| formula | system | theory | remark | EB(O 1s) (adsorbate-free surface E_vac = 0, calibrated to one experimental line) [eV] | ΔEB(O 1s) relative to the substrate line [eV] |
|---|---|---|---|---|---|
| (1̄11)-oriented monoclinic ZrO₂ after surface hydroxylation (4.5 × 10¹⁴ OH/cm² in bridging sites) | O atom (bonded to H and C, and to Zr of the surface; donating an H bond to O) of intact adsorbed CF3COOH, adsorbed at a surface density of 0.75 × 10¹⁴ per cm² | PBEsol ΔSCF on r2SCAN+rVV10 geometries | its lab check passed, but had no case like this; at best metastable, as a reacted form is lower; a bond of the surface opens | 537.29 | 2.46 |